compound  space group  case  theory  remark  lattice thermal conductivity at 300 K with defect scattering from the mass difference only [W/mK]  lattice thermal conductivity κ_L at 300 K including only the force-constant perturbation of the defect [W/mK]
3C-carborundum  F-43m, No. 216  substitutional lanthanum on the silicon site (La_Si), neutral, 1 unpaired electron, 1e20 defects/cm³  HSE06 (partly with r2SCAN force constants) + T-matrix and Boltzmann transport  the same calculation in r2SCAN missed its lab check; leaves out scattering by the defect's spin or reorientation; may not be converged in the phonon mesh; from a small supercell, whose images affect the defect strongly  201  201